Simulation summary

We ran r2SCAN meta-GGA on ordered Sc0.5Al0.5N [Pmc21, orthorhombic] and found that its max. k_t² is 34.1 %, its largest d_33 over all crystal orientations is 70.7 pC/N, its maximum longitudinal piezoelectric constant e_33 is 3.21 C/m2, its maximum effective transverse piezoelectric coefficient e31,f is 4.34 C/m2, its maximum piezoelectric voltage constant g_33 is 175.2 mV m/N and its maximum energy harvesting figure of merit e31,f²/ε is 88.8 GPa. We ran r2SCAN meta-GGA on the (10-11) surface of HfIrSn [P-62c] and found that its surface energy per unit area is 1.58 J/m^2. We ran r2SCAN meta-GGA on In6O12W [R-3, rhombohedral] and found that its bulk modulus is 174 GPa. When PSY [Pnma, orthorhombic] (temperature: 300) is calculated with Boltzmann equation in PET-MAD, on a structure that the potential relaxed and DFT didn't, the coherence fraction κ_C/κ_L at 300 K (MLIP, BTE) is 3.93 %, the relative weight of the four-phonon channel in the scattering of phonons that carry heat, from MLIP-based Boltzmann transport at 300 K is 4.7 %, the MFP below which phonons contribute 50% of κ_lat at 300 K (ML potential, BTE) is 24.3 nm, the phonon thermal conductivity along a at 300 K from the BTE with MLIP force constants is 6.14 W/mK, the lattice thermal conductivity along the b axis at 300 K from the Boltzmann transport equation with a machine-learning potential is 8.53 W/mK and the lattice thermal conductivity along the c axis at 300 K (BTE, MLIP) is 3.39 W/mK. When ordered Sn0.75Ge0.25 [Pmn21, orthorhombic] is calculated with DFT (PBEsol), the ΔE_f is 0.07 eV per atom. We ran r2SCAN meta-GGA on ReIrBe2 [Fm-3m] and found that its modulus of elasticity in shear is 93 GPa and its elastic modulus (E) is 245 GPa. When ordered NiTa0.25Nb0.75SbO6 [P2, monoclinic] is calculated with r2SCAN+U, the cell volume per atom is 11.3 Å^3/atom. When Au2BaGa2 (112) [I4/mmm, tetragonal] is calculated with r2SCAN+rVV10, the surface energy per unit area is 0.89 J/m^2. We ran r2SCAN+rVV10 on CHOF3 [Cmc21, orthorhombic] and found that its ΔE_f is -1.70 eV per atom. When BiO2Tm2 (105) [I4/mmm, tetragonal] is calculated with r2SCAN meta-GGA, the surface energy per unit area is 1.09 J/m^2. We ran r2SCAN meta-GGA on N3SiTi4 [P63/mmc, hexagonal] and found that its logarithmically averaged phonon energy ħω_log is 32.0 meV, its London magnetic penetration depth of the defect-free crystal from r2SCAN is 58 nm, its coherence length ξ of the defect-free superconductor calculated with the r2SCAN functional is 54 nm, its superconducting gap variation over the Fermi surface (r2SCAN) is 43 % and its λ⟨ω²⟩ (r2SCAN) is 1069 meV². When La2O6PdTh [P4/mmm, tetragonal] is calculated with r2SCAN meta-GGA, the ΔE_f is -3.23 eV per atom. We ran DD-r2SCANH with spin-orbit coupling on NNaSn [P63mc, hexagonal] and found that its computed bandgap energy is 2.10 eV. We ran r2SCAN+rVV10 on YSnS2 [R-3m] and found that its magnetic moment per atom is 0.00 μB per atom. When pyrite-type manganese diselenide [Pa-3, cubic] is calculated with r2SCAN meta-GGA, the magnetic moment per atom is 0.00 μB per atom. Experiment gives MnSe2 (P-3m1) a saturation moment per atom of 1.3 μB (monolayer, film, approximate, MBE-grown on GaSe-seeded GaAs). When CN4NbTi4 [P63/mmc, hexagonal] is calculated with r2SCAN meta-GGA, the mass density is 5.94 g cm⁻³, the ΔE vs. competing phases is 47 meV per atom, the atomisation energy per atom is 6.83 eV per atom and the density of states at the Fermi level is 0.45 per eV per atom. We ran HSE06 hybrid DFT on N2O3Zr3 [Cmcm, orthorhombic] and found that its computed smallest direct band-gap energy E_g,dir is 4.24 eV, its mass density is 5.11 g cm⁻³ and its ΔE vs. competing phases is -12 meV per atom. We ran HSE06 hybrid DFT on CsErO2 [Pbca] (remark: 4f levels left out) and found that its computed smallest direct band-gap energy E_g,dir is 4.79 eV and its computed fundamental gap including spin–orbit effects is 4.78 eV. When GaMg3N3 [R3m, rhombohedral] is calculated with r2SCAN meta-GGA, the cell volume per atom is 12.1 Å^3/atom. When Al3Se4 [R-3m, rhombohedral] is calculated with r2SCAN+rVV10, the modulus of elasticity in shear is 23 GPa and the elastic modulus (E) is 59 GPa. When AgCo4Sc3 [Im-3m, cubic] is calculated with r2SCAN meta-GGA, the mass density is 6.60 g cm⁻³, the ΔE vs. competing phases is 235 meV per atom, the atomisation energy per atom is 4.29 eV per atom and the density of states at the Fermi level is 0.18 per eV per atom. When KMgB4 [P6/mmm] is calculated with phonons alone in r2SCAN, at 300 K, the mean free path of conduction electrons at 300 K with the r2SCAN meta-GGA is 10.1 nm. When Cs3Ge [P1, triclinic] is calculated with r2SCAN meta-GGA, the ΔE_f is -0.13 eV per atom. We ran DFT-LDA on Ga2InNi3 [P6/mmm, hexagonal] (compare: mixture) and found that its DFT-LDA bandgap E_g is 0.00 eV.